{"formula": "trigonal SnGeSiO6", "sg": "#149", "xc": "MACE-MPA-0 (machine-learned potential)", "remark": "without LO-TO splitting", "highest Γ-point phonon frequency [cm-1]": 754}
{"formula": "cubic Mg2AuAg", "sg": "#225", "xc": "DFT-PBEsol", "volume per atom [Å3/atom]": 17.4}
{"formula": "stannite Cu2HgSnTe4", "xc": "DFT-HSE06", "calculated widest gap in the density of states around EF [eV]": 0.379, "calculated HOMO-LUMO energy gap ΔEHL [eV]": 0.379}
{"formula": "orthorhombic PdAu14In", "sg": "#38", "case": "neutral Au vacancy (site 4 of 7), calculated in a cell of 32 atoms", "xc": "DFT-r2SCAN", "avg. 1NN radial relaxation around the defect (+ outward, − inward) [Å]": -0.053, "maximum atomic displacement in the host lattice [Å]": 0.120}
{"formula": "(11-20) rhombohedral ordered Cd0.75Zn0.25S surface", "sg": "#160", "case": "8.1 Å thick film", "xc": "HISS", "calculated energy band gap [eV]": 3.25}
{"formula": "(100) tetragonal MgMnSi surface", "sg": "#129", "case": "3.8 Å thick film", "xc": "PBEsol+SOC", "electronic DOS in a window of about ±0.2 eV centered on the Fermi energy [states/eV per atom]": 0.785, "max. atomic spin moment ms [μB]": 2.734, "maximum absolute site-resolved orbital moment m_orb [μB]": 0.021}
{"formula": "orthorhombic NiSbAs", "sg": "#31", "xc": "DFT (LDA)", "ΔEf [eV atom⁻¹]": -0.20}
{"formula": "Ra2YMoO6", "sg": "Fm-3m", "case": "(110) surface, 8.9 Å film", "xc": "HISS", "workfunction [eV]": 2.83}